r2SCAN+rVV10 run on Si(100)-(2×1), with one Cl on each dimer atom, etch step (*Si)2(*SiCl)Si• + ClF3(g) → (*Si)2(*SiCl)SiF + ClF2(g) (the dangling bond taking F from ClF3), 1.18 nm² cell (remark: a structure isn't fully relaxed; other bonds change too) finished: zero-point energy correction to the reaction energy from separated reactants to separated products = -0.02 eV
r2SCAN+rVV10 run on otherwise hydrogen-terminated Si(001) 2x1 surface, reaction BH2* + H* → BH* + H2(g) (elimination from an adsorbed fragment; the group's H leaves with the other site's H) at neighbouring atoms of two dimers in one row (Ge-BH2 and Ge-H), 2.36 nm² simulation cell (remark: other bonds change too; the path's product lies well above the lowest; the surface rearranged as it relaxed) finished: zero-point vibrational energy (ZPVE) correction to the reaction energy for forming the separated products = -0.19 eV